Task: estimate the r²SCAN result for an O atom (bonded to 1 In and 3 Zn at 1.83 to 2.43 Å) in low-density non-crystalline InGaZnO₄ (mass density 4.75 g/cm³) (pristine structure from quench run 6) (remark: such values missed their lab check; a learned potential made the glass).
Answer: ¹⁷O quadrupole coupling constant (C_Q) -3.52 MHz and asymmetry parameter η of the electric field gradient tensor 0.63